Simulation summary

Formula  System  Theory  Remark  Mean energy of the second-lowest Ce f level in the conduction band (above the valence band edge) [eV]  Bottom of the second-lowest Ce f level in the conduction band (above the valence band edge) [eV]  Top of the second-lowest Ce f level in the conduction band (above the valence band edge) [eV]  Filling of the second-lowest Ce f level in the conduction band [%]  Share on Ce of the second-lowest Ce f level in the conduction band [%]
Ce-substituted SnO2 (P42/mnm, 3.12% of the Sn sublattice, dopant concentration 8.6×10²⁰ cm⁻³)  without spin-orbit coupling, periodic arrangement of neutral dopant atoms, undoped bulk r2SCAN cell dimensions  LAK on r2SCAN geometries  not checked against measurements  3.03  2.77  3.53  0.0  91
Ce-substituted SnO2 (P42/mnm, 2.08% of the Sn sublattice, dopant concentration 5.7×10²⁰ cm⁻³)  without spin-orbit coupling, periodic arrangement of neutral dopant atoms, undoped bulk r2SCAN cell dimensions  LAK on r2SCAN geometries  not checked against measurements  3.01  2.76  3.47  0.0  91